Simulation summary

crystal, system, method, remark, result
vacuum-separated ZrO2 (111) slab containing 5 cation planes and constructed from the non-centrosymmetric orthorhombic structure (space group Pca2_1), "polar along c, each face carrying 4 HF per 46 Å² surface cell", r²SCAN+rVV10, not checked against measurements; includes the effect of the field from its faces' net charge, excess stress per surface in the direction of the 7.17 Å cell edge (positive values tensile) -1.34 N/m; half the slab's total excess 2D stress perpendicular to the 7.17 Å lattice vector (tensile positive) 0.26 N/m; absolute in-plane excess shear stress per surface parallel to the 7.17 Å cell edge 0.24 N/m
gas-phase reaction InMe → In + Me, -, PBE0-D3(BJ), -, "R(In-C_LG) in the reactant, LG = leaving group 2.235 angstrom; cumulative Wiberg-Mayer bond order of the leaving ligand to the remaining fragment 0.88; relaxed bond force constant k_relaxed for the bond that dissociates 143 N/m; atoms-in-molecules (AIM) charge on the leaving ligand in the reactant -0.51 e; bond snapping energy (electronic, unrelaxed fragments) 271 kJ mol⁻¹"
diffusion of the As interstitial or interstitialcy along the Σ7 (321)[-111] symmetric tilt grain boundary in diamond-cubic Si, charge 0, HSE06, not checked against measurements, "defect formation energy difference ΔE_f (segregated minus in bulk Si, negative if bound) -3.46 eV"
EtOH adsorbed on bare wurtzite ZnO(10-10), "non-dissociative adsorption, θ = 0.75 nm⁻²", RPBE-D3//r²SCAN+rVV10, -, "electronic adsorption energy ΔE_ads, exothermic negative -1.46 eV"
gas-phase ion-pair formation e⁻ + IrMeF3 → IrMeF2⁺ + F⁻ + e⁻, -, CCSD(T)//ωB97X-D3(BJ), not checked against measurements; a ground state's spin is unsure, thermochemical onset at 0 K 9.18 eV
amorphous ternary oxide containing indium and gallium in a mole ratio of 3 to 1, "O atom (bonded to 3 In at 2.01 to 2.16 Å), melt-quench model no. 2, without defects", HSE06 on r²SCAN geometries, such values missed their lab check; a learned potential made the glass, C_Q(¹⁷O) 4.02 MHz
amorphous ternary oxide containing indium and zinc in a mole ratio of 1 to 1, "O atom (bonded to 3 In and 1 Zn at 1.96 to 2.32 Å), melt-quench model no. 3, without defects", LAK on r²SCAN geometries, such values missed their lab check; a learned potential made the glass, C_Q(¹⁷O) 2.92 MHz
am-InGaZnO4, "Zn atom (bonded to 5 O; to 4 O without the defect; 3.52 Å from the defect) at an O vacancy (charge +2; the missing O was bonded to 1 Ga and 3 Zn; nearest metals Zn at 2.1 Å, Zn at 2.1 Å, Ga at 2.1 Å, Zn at 2.3 Å and Ga at 3.1 Å)", HSE06 on r²SCAN geometries, such values missed their lab check; a learned potential made the glass, electric quadrupole interaction constant C_Q(⁶⁷Zn) 16.2 MHz